HfZrGa6 [I4mm], spin-orbit: if heavy
functional: the Boltzmann equation for a metal (r²SCAN, scaled by Ziman's formula, with PBEsol's spin-orbit correction)
Ziman resistivity ρe-ph at T = 77 K (r²SCAN plus SOC correction, if any): 2.27 μΩ-cm

Ta3V3C [Fd-3m]
functional: r²SCAN, intrinsic part, bands filled at 300 K
SHC for spin along the spin-current direction (r2SCAN): 0 ħ/e S/cm
spin-Hall conductivity (SHC) at the r²SCAN level: -376 ħ/e S/cm

FeNiB2(2 1 0) slab [P21/m]
functional: r²SCAN
workfunction: 5.19 eV

Mo2SiSe4S2 [P-3m1]
functional: r²SCAN+rVV10
formation energy from the elements: -0.72 eV per atom

CuGaGe2P4 [Pc]
functional: r²SCAN+rVV10
κL along the highest-κ direction at 300 K (r2SCAN, BTE): 50.36 W/(m K)
gain in phonon thermal conductivity at 300 K on removing isotope scattering (r2SCAN with a dispersion correction): 8.2 %

BaTeF6 [P212121]
functional: r²SCAN+rVV10
magnetization M: 0.00 Bohr magnetons per atom

In2Se3 [Cc]
functional: HSE06
calculated minimum direct energy gap: 1.63 eV
observed: In2Se3 (phase not stated): smallest direct gap 1.42 eV (direct)

ScMnNi2 [P4/mmm]
functional: r²SCAN
volume: 13.8 Å³ per atom

BaNb3VO6 [P4mm]
functional: r²SCAN
volume: 12.8 Å³ per atom

Zn2GaAl [R-3m]
functional: r²SCAN+rVV10
√⟨v_F²⟩: 13.28 10⁵ m/s
smallest principal plasma frequency: 9.35 eV
bulk resistivity times mean free path, ρ0λ: 7.6 10⁻¹⁶ Ω m²
ρ × λ (best axis): 7.3 10⁻¹⁶ Ω m²
ρλ along the worst axis: 7.8 10⁻¹⁶ Ω m²
plasma frequency along the a axis: 9.35 eV

Na4GaAlTa2O10 [Pmc21], gap: HSE06, wavelength: 1550, thickness: 500
functional: r²SCAN
calculated Kane energy EP of the lowest direct interband transition: 0.00 eV

La2AlBr3 [P-3m1]
functional: r²SCAN
formation energy from the elements: -1.65 eV per atom

ZrCl2 [P63/mmc]
functional: HSE06
calculated bandgap energy: 1.40 eV

Cs2Au5In8 [R-3m]
functional: r²SCAN
elastic shear modulus: 13 GPa
modulus of elasticity in tension: 34 GPa

Sn6As7P [C2], temperature: 900, bands: hse06, carriers: holes, doping: 19
functional: r²SCAN's bands fitted to HSE06's (with spin-orbit coupling)
bandgap of the input band structure (HSE06 with SOC): 1.16 eV

LiGaSiSe4 [I-4]
functional: DD-r²SCANH with spin-orbit coupling
DD-r²SCANH direct–fundamental gap difference Eg,dir − Eg: 0.00 eV

CsAsO3 [P21/c]
functional: r²SCAN
κL along the highest-κ direction at 300 K (r2SCAN, BTE): 1.49 W/(m K)

K2HgSnTe4 [I-4]
functional: DD-RSH-CAM with spin-orbit coupling
calculated bandgap energy: 1.79 eV

HfOSe [P213]
functional: rev-vdW-DF2
calculated minimum direct energy gap: 2.98 eV
bandgap calculated with spin–orbit coupling (SOC): 2.08 eV

Pt4ZnSi3(2 1 0) slab [Pmn21]
functional: PBEsol
workfunction: 4.57 eV

PoTe [Cmcm]
functional: rev-vdW-DF2
formation energy from the elements: 0.01 eV per atom

LaAcAl2O6 [P4/mmm]
functional: HSE06
calculated minimum direct energy gap: 5.26 eV
bandgap calculated with spin–orbit coupling (SOC): 5.14 eV
calculated density: 7.72 g cm⁻³
energy relative to competing phases: 6 meV/atom

Mg3Ir4Al [Im-3m]
functional: PBEsol
elastic shear modulus: 93 GPa
modulus of elasticity in tension: 238 GPa

KCu3Se2 [P-3m1]
functional: DD-r²SCANH with spin-orbit coupling
calculated bandgap energy: 2.25 eV